{"compound": "Ca6Pd2Ge", "space_group": "P-62m", "system": "(10-10) slab, 13.4 Å thick film", "method": "MACE-MPA-0 (machine-learned potential)", "surface formation energy [J m⁻²]": 0.44}
{"compound": "MgO (magnesia)", "space_group": "P63mc", "system": "(10-10) slab, 11.3 Å thick film", "method": "BLYP", "surface formation energy [J m⁻²]": 1.34, "lab value": "MgO (Fm-3m): surface energy = 1.2 J/m² (experimental)"}
{"compound": "PtNi3", "space_group": "I4/mmm", "system": "(100) slab, 9.0 Å thick film", "method": "SOGGA", "remark": "doubtful: it includes the strain energy of another functional's geometry", "surface formation energy [J m⁻²]": 2.67}
{"compound": "SrRuOsO6", "space_group": "P312", "system": "(11-20) slab, 7.9 Å thick film", "method": "PBEsol", "surface formation energy [J m⁻²]": 1.08}